First-principles data

| Compound | System | Method | Remark | Result |
|---|---|---|---|---|
| gaseous Al(OAc)3⁻ | doublet, rearranged, anion of: tris(acetato)aluminium | ωB97X-D3(BJ) | the ion is at best metastable | zero point energy (ZPE) 4.216 eV |
| gaseous Al(C2H5)2(MeCp) | 10 Pa diluted in 100 Pa N2 | unimolecular rate theory on ωB97M(2)//PBE0-D3(BJ) | the same calculation in ωB97M-V missed its lab check on main-group rates | lg(k/s⁻¹) at 100 °C, total for one-step unimolecular decomposition -10.6; lg(k/s⁻¹) at 200 °C, total for one-step unimolecular decomposition -5.7; lg(k/s⁻¹) at 300 °C, total for one-step unimolecular decomposition -2.4; lg(k/s⁻¹) at 400 °C, total for one-step unimolecular decomposition -0.1; T(k_tot = 0.01 s⁻¹) for one-step unimolecular decomposition 315 °C |
| β-Si3N4(0001) (θ_F = 6.0 nm⁻², θ_NH = 6.0 nm⁻²) | ligand transfer F* + Sn(acac)2 → acac* + SnF(acac), which hands acac to a top Si atom (originally bonded to 3 N and 1 F), A = 1.50 nm² per surface cell | r2SCAN+rVV10 | the product has a lower form | length of the newly formed O-Si bond in the product 1.66 Å |
| SiMe2(NMe2)2 adsorbed on bare C54-TiSi2(001) | coverage 0.64 per nm², intact | r2SCAN+rVV10 | the thin slab distorts; the surface is metastable, as it has a lower form | E_def(surface) 0.20 eV; distortion energy of the adsorbate, E_dist,ads 0.52 eV; interaction energy (E_int) of the distorted fragments, adsorbate and surface -2.00 eV; adsorption energy contribution from nonlocal vdW correlation -0.68 eV |